First-principles data

At the r2SCAN shifted to the HSE06 gap level, BaSrF4 (R-3m) shows a zero-frequency electronic refractive index of 1.48, an optical dielectric constant of 2.20, a RI at 589 nm of 1.49, a birefringence in the long-wavelength limit of 0.002, a Δn at 589 nm of 0.002 and a νd of 97.

According to r2SCAN+rVV10, RbGeSbTe3 (P21/m) has a density of states effective mass for electrons of 0.70 m_0, a 300 K effective density of conduction-band states NC of 1.5e+19 per cm³, an energy separation to the next conduction band of 0.31 eV, a hole mass of 0.48 m_0, a hole density-of-states effective mass of 1.6 m_0 and a valence band effective density of states Nv at room temperature of 5.2e+19 per cm³.

According to DFT-r2SCAN, orthorhombic CaCoHf2N4 (#63) has an E_f of -1.41 eV per atom.

At the DFT-r2SCAN level, triclinic RbGaAs2O7 (#2) shows a n(As 4s) per atom summed over filled states of 0.6, a band center ε_4s − E_VBM of occupied As states of -8.56 eV, a n(As 4p) per atom summed over filled states of 1.2, a band center ε_4p − E_VBM of occupied As states of -4.56 eV, a n(O 2p) per atom summed over filled states of 5.0 and a band center ε_2p − E_VBM of occupied O states of -2.16 eV.

At the DFT-r2SCAN level, rhombohedral CaLa4Mg2 (#166) shows a V/N of 34.8 Å3/atom.

According to r2SCAN shifted to the HSE06 gap, orthorhombic K2ZrH6 (#40) has a real part of the refractive index for E ∥ a at 589 nm of 2.01, an index of refraction for b-polarized light (589 nm) of 1.90 and a RI at 589 nm (along c) of 1.91.

According to r2SCAN + spin-orbit coupling, hexagonal C4H12ClP (#186) has a valence-band spin splitting of 15 meV and a conduction-band spin splitting Δc of 0.00 meV.

According to DFT-r2SCAN, monoclinic RbC3O3 (rubidium rhodizonate) (#12) has an elastic stiffness C11 of 44.7 GPa, an elastic stiffness C12 of 25.7 GPa, an elastic stiffness C13 of 18.0 GPa, an elastic stiffness C22 of 96.8 GPa, an elastic stiffness C23 of 9.6 GPa and an elastic stiffness C33 of 22.8 GPa.

At the r2SCAN + spin-orbit coupling level, α-Hf(HPO4)2·H2O shows a valence-band spin splitting of 0.00 meV, a linear-in-k valence-band spin-splitting parameter of 0.00 eV Å, a conduction-band spin splitting Δc of 0.00 meV and a coefficient α of the linear-in-k spin splitting in the conduction band of 0.00 eV Å.

At the DFT-r2SCAN level, orthorhombic Pt3Cu3In2 (#47) shows an electronic density of states N(EF) with SO coupling of 0.25 per eV per atom.

According to DFT-r2SCAN, tetragonal CaHfO3 (calcium hafnate) (#140) has a density of states effective mass for electrons of 1.7 m_0, a 300 K effective density of conduction-band states NC of 5.7e+19 per cm³, an energy separation to the next conduction band of 0.00 eV, a hole mass of 1.2 m_0, a hole density-of-states effective mass of 5.9 m_0 and a valence band effective density of states Nv at room temperature of 3.6e+20 per cm³.

According to DFT-r2SCAN, trigonal Y9In3O2 (#164) has a K0 of 72 GPa.

According to r2SCAN shifted to the HSE06 gap, garnet Li3Nd3W2O12 (remark: 4f levels left out) has a zero-frequency electronic refractive index of 2.07, an optical dielectric constant of 4.28, a RI at 589 nm of 2.12, a νd of 28, a photon energy hν at the 1 per micron onset of direct absorption of 5.11 eV and a calculated absorption onset energy minus bandgap of 0.32 eV.

At the DFT-r2SCAN level, monoclinic Ag4Al5 (#12) shows an E_f of 0.01 eV per atom.

At the r2SCAN+rVV10 shifted to the HSE06 gap level, monoclinic CsK2BiCl6 (#15) shows a zero-frequency electronic refractive index of 1.80, an optical dielectric constant of 3.24, a RI at 589 nm of 1.85, a birefringence in the long-wavelength limit of 0.020, a Δn at 589 nm of 0.021 and a νd of 25.

At the DFT-HSE06 level, monoclinic Na3Pm2BiSe6 (#12) (remark: 4f levels left out) shows a calculated direct band gap of 3.28 eV.

At the DFT-HSE06 level, LiCaAlH6 (P-31c) shows a calculated direct band gap of 4.06 eV and a calculated band gap with SOC of 3.91 eV.

At the DFT-r2SCAN level, orthorhombic BaRh2B2 (#70) shows a shear modulus of elasticity of 59.5 GPa, an elastic modulus of 156 GPa, a Poisson's ratio of 0.31, a ρ_calc of 7.57 g/cm3, a bulk modulus under hydrostatic loading of 136 GPa and a universal anisotropy index A^U of 0.30.

At the DFT-r2SCAN level, NbNi3Au2 (Cmmm) shows a mean Bader basin volume V_Bader of Nb of 12.4 Å^3, a mean Bader basin volume V_Bader of Ni of 11.6 Å^3 and a mean Bader basin volume V_Bader of Au of 18.1 Å^3.

According to DFT-r2SCAN, orthorhombic Sc2HfFe (#63) has a shortest Hf–Fe bond length of 2.56 Å and a shortest Sc–Fe bond length of 2.71 Å.

According to r2SCAN+U shifted to the HSE06 gap, VO2 (P-1) has a calculated absorption onset energy minus bandgap of 0.14 eV, a photon energy hν at the 10 per micron onset of direct absorption of 2.45 eV, an optical absorption coefficient for vertical transitions at a wavelength of 589 nm of 0.00 per μm and a photovoltaic efficiency limit of a 0.5 μm film from direct optical transitions of 15.1 %.

According to r2SCAN+rVV10, tetragonal Fr2CaBr4 (#139) has an energy above hull (E_hull) of 9 meV per atom, a ρ_calc of 4.63 g/cm3 and a heat of formation with spin-orbit effects included of -2.156 eV per atom.

At the DFT-r2SCAN level, rhombohedral KLi6IrO6 (#166) shows an average on-site plus induced spin moment μs per Ir of 2 μ_B.

At the DFT-r2SCAN level, tetragonal V2WSi2 (#127) shows a n(V 3d) per atom summed over filled states of 4.1, a V 3d-band center vs. EF (occupied states) of -2.40 eV, a n(W 5d) per atom summed over filled states of 5.2, a W 5d-band center vs. EF (occupied states) of -2.85 eV, a n(Si 3p) per atom summed over filled states of 2.9 and a Si 3p-band center vs. EF (occupied states) of -4.59 eV.

At the r2SCAN+rVV10 level, monoclinic Pb2AuBr6 (#14) shows a modulus of the Au atomic spin moment with SO coupling of 0.37 μ_B.

At the DFT-HSE06 level, tetragonal Cu2HgSiSe4 (#121) shows a calculated direct band gap of 0.93 eV, a calculated band gap with SOC of 0.87 eV and a calculated direct gap Eg,dir with spin-orbit coupling included of 0.87 eV.

According to DFT-HSE06, monoclinic BaWN3 (#5) has a calculated band gap of 1.61 eV.

At the DFT-r2SCAN level, orthorhombic KVO2(IO3)2·H2O (#19) shows an energy above hull (E_hull) of 0.0 meV per atom, a cohesive energy per atom of 3.74 eV per atom, a ρ_calc of 3.84 g/cm3 and a heat of formation with spin-orbit effects included of -1.176 eV per atom.

At the DFT-r2SCAN level, trigonal LiAcIr2Ga2 (#164) shows an E_f of -0.69 eV per atom.

According to r2SCAN+U shifted to the HSE06 gap, CsMo2O2(PO4)(P2O7) (P2/c) has a photon energy hν at the 1 per micron onset of direct absorption of 3.19 eV, a calculated absorption onset energy minus bandgap of 0.07 eV, a photon energy hν at the 10 per micron onset of direct absorption of 4.60 eV, an optical absorption coefficient for vertical transitions at a wavelength of 589 nm of 0.00 per μm and a photovoltaic efficiency limit of a 0.5 μm film from direct optical transitions of 2.0 %.

At the r2SCAN shifted to the HSE06 gap level, monoclinic YSnF7 (#14) shows a zero-frequency electronic refractive index of 1.46, an optical dielectric constant of 2.12, a RI at 589 nm of 1.46, a birefringence in the long-wavelength limit of 0.010, a Δn at 589 nm of 0.010 and a νd of 90.

At the r2SCAN+rVV10 level, rhombohedral IrTe6I3 (#167) shows a K0 of 20 GPa.